{"compound": "Ru (0001), bare", "system": "reaction MoO2Cl2 → MoO2Cl2* (between the inhibitors) at a full inhibitor layer of butanethiol (bound by BuSH → C4H9S* + ½ H2; 5.7 per nm²), less one molecule per cell,, 1.57 nm² surface unit cell, gas-phase pressure of 10 Pa", "method": "transition-state theory on r2SCAN+rVV10", "remark": "not checked against measurements; from a constrained structure, not a true saddle; the top may be a constrained point on the way into the layer; with estimated vibrations", "log10 of the backward rate constant (s⁻¹) at 400 °C": -6.1, "log10 of the reactive uptake coefficient at 400 °C": -1.8}